{"formula": "bare W(110)", "case": "reaction [C5H4N]* + Hf(OtBu)4 → OtBu* + [C5H4N]Hf(OtBu)3* (Hf(OtBu)4 = tetrakis(tert-butoxo)hafnium) at a full inhibitor layer of pyridine (bound by pyridine → C5H4N* + ½ H2; 4.7 per nm²), 1.48 nm² cell", "xc": "rev-vdW-DF2//r²SCAN+rVV10", "remark": "not checked against measurements; from a constrained structure, not a true saddle", "ΔE‡ relative to the separated reactants [eV]": 7.60, "E_TS − E_IS, with the adsorbed state as initial state (IS) [eV]": 8.38}
{"formula": "a free-standing (110) film of 10 cation layers cut from zinc blende (F-43m) AlN", "case": "indexed on a 4.4 × 4.4 × 4.4 Å cell, 2×2 cell, with 3 HF taken up on each face per 54 Å² cell", "xc": "r²SCAN on r²SCAN+rVV10 geometries", "remark": "not checked against measurements; sensitive to the arrangement of H", "magnitude of the vacuum-level offset between the two faces [eV]": 0.00}
{"formula": "Si4O5N2 on a Si(001) substrate", "case": "Si dangling bond (backed by three Si, a model of the Pb1 centre) near the interface, 1.0 Å into the Si from interface 2, total charge 0, reaction: Si• + H2 → Si-H + H", "xc": "r²SCAN+rVV10 + transition-state theory with a kT/h prefactor", "remark": "one path at one site in one model; the released atom ends up bonded, not free; the same calculation in HSE06 missed its lab check", "log10 of the ZPE-corrected forward rate constant in s⁻¹ at 125 °C": 2.6, "log10 of the ZPE-corrected forward rate constant in s⁻¹ at 400 °C": 7.0, "log10 of the ZPE-corrected reverse rate constant in s⁻¹ at 125 °C": 8.6, "log10 of the ZPE-corrected reverse rate constant in s⁻¹ at 400 °C": 10.6}
{"formula": "low-density amorphous structure of InGaZnO4 at 5.24 grams per cubic centimetre", "case": "10 O atoms (those within 4 Å of the defect) at an O vacancy (charge +2; the missing O was bonded to 1 In and 2 Ga; nearest metals Ga at 1.9 Å, Ga at 2.0 Å, In at 2.6 Å, In at 3.0 Å and Zn at 3.5 Å)", "xc": "r²SCAN", "remark": "not checked against measurements; a learned potential made the glass; without the cell's charged background, about 0.2 eV higher per unit of positive charge", "average initial-state O 1s core-level binding energy shift relative to the same atoms in the defect-free structure [eV]": 0.41}
{"formula": "Ir", "sg": "#225", "case": "freestanding 0.77-nm-thick (100)-oriented thin film, 4 atomic layers, with 6.7 H atoms/nm² adsorbed in an ordered layer on the top face, 300 K, current along [011]", "xc": "RPBE on rescaled r²SCAN geometries", "remark": "not checked against measurements", "width-normalized ballistic conductance [G₀/nm]": 16.8, "ballistic conductance per unit cross-sectional area [×10¹⁵ S/m²]": 1.67, "(G_bal/A)/(G_bal/A)_bulk": 0.837, "σ/σ_bulk in the constant relaxation time approximation with τ = τ_bulk": 0.522, "ballistic conductance normalized to the clean-film value in the same crystallographic direction": 0.763}
{"formula": "bare monoclinic-phase HfO2 (001) substrate", "case": "surface Hf atom (bonded to 4 O, and to O of the adsorbate; 0.8 Å below the adsorbate-free surface's top heavy atom) beside intact adsorbed acetic acid, coverage 0.95 per nm²", "xc": "HSE06 ΔSCF on r²SCAN+rVV10 geometries", "remark": "its lab check passed, but had no case like this; the surface is metastable, as it has a lower form; its calibration, in a metal, may not carry over; at best metastable, as a reacted form is lower; a bond of the surface opens; less sure for a transition metal in a compound", "hafnium 4f7/2 ionisation energy referred to the adsorbate-free surface's vacuum level after calibration against a single measured line [eV]": 21.93}
{"formula": "H:Si0.5Ge0.5(100)-(2×1) with both atoms of every dimer singly H-terminated", "case": "Al atom (in C5H13AlO; bonded to O and 2 C, and to Ge of the surface) of reacted AlMe2(OiPr) (inserted into a surface Ge-Si bond), coverage 0.82 per nm²", "xc": "HSE06 ΔSCF on r²SCAN+rVV10 geometries", "remark": "its lab check passed, but had no case like this; one random arrangement of the alloy; its calibration, in a metal, may not carry over; other products may be lower", "aluminum 2p3/2 ionisation energy referred to the adsorbate-free surface's vacuum level after calibration against a single measured line [eV]": 77.44}
{"formula": "wurtzite GaN with 12.5% Ca and 12.5% Ti on the cation sublattice", "case": "stress-free, one quasi-random Ga36Ca6Ti6N48 cell, single domain", "xc": "r²SCAN+rVV10", "remark": "not checked against measurements", "C11 [GPa]": 280, "C12 [GPa]": 134, "C13 [GPa]": 109, "C33 [GPa]": 273, "C44 [GPa]": 74}
{"formula": "aqueous cleavage of the Si-As bond of SiH2(OH)-AsH2 (a cluster model of arsenic-doped silicon) by F⁻", "case": "3 further explicit waters, etchant at 1 mol/L, associative path", "xc": "ωB97M-V/C-PCM//B3LYP-D4", "remark": "this method missed its lab check", "G(product complex) − G(separated reactants) at 25 °C [kJ mol⁻¹]": -41.3}
{"formula": "amorphous InGaZnO_x (In/Ga/Zn molar ratio 5/1/6)", "case": "O atom (bonded to 2 In and 2 Zn; 2.74 Å from the defect) at an O vacancy (charge +2; the missing O was bonded to 2 In and 2 Zn; nearest metals Zn at 2.3 Å, In at 2.4 Å, Zn at 2.5 Å, In at 2.6 Å and Zn at 3.0 Å)", "xc": "LAK on r²SCAN geometries", "remark": "such values missed their lab check; a learned potential made the glass; the sign means little, as η is near 1", "¹⁷O QCC (C_Q) [MHz]": -1.77}
{"formula": "the reaction RuO3(OH)* + H* → RuO3* + H2O* on Ru(10-15)", "xc": "RPBE//rev-vdW-DF2", "remark": "the saddle is only one stage's, and another may be higher; DFT didn't follow the whole path", "activation energy E_a (reference: reactants adsorbed separately) [eV]": 1.08}
{"formula": "single Si atom on freestanding 1L h-BN with one V_N defect", "case": "the relaxed defect's two sides differ, and one is called the upper", "xc": "transition-state theory on rev-vdW-DF2 on r²SCAN+rVV10 geometries", "remark": "not checked against measurements; only between two bound sites, not for getting free; leaving the opening costs more; rough, by a factor of ten or more; no tunnelling", "log10 of the rate of crossing the barrier through the sheet in s⁻¹ (from where it lands from above, 25 °C)": -33.8, "log10 of the rate of crossing the barrier through the sheet in s⁻¹ (from where it lands from above, 400 °C)": -7.9}